{"compound": "monoclinic Ga2O3", "system": "zinc-lithium pair (Zn_Ga–Li_Ga), charge 0, spin 1/2, on the Ga site with 4 O at a mean 1.84 Å and the Ga site with 4 O at a mean 1.84 Å, about C1 symmetry, nucleus: Ga with 6 O at 1.94 to 2.09 Å, 1.98 Å from the atom with the most spin", "method": "r2SCAN on HSE06 geometries", "⁶⁹Ga quadrupole coupling constant [MHz]": 11.6, "Voronoi spin population of the atom [electrons]": -0.005}
{"compound": "wurtzite GaN", "space_group": "P63mc, hexagonal", "system": "vacancy-tin pair (V_N–Sn_Ga), charge +1, spin 1/2, about C1 symmetry, nucleus: Ga with 4 N at 1.93 to 1.95 Å, 3.13 Å from the atom with the most spin", "method": "PBEsol on HSE06 geometries", "⁶⁹Ga quadrupole coupling constant [MHz]": -4.69, "Voronoi spin population of the atom [electrons]": 0.008}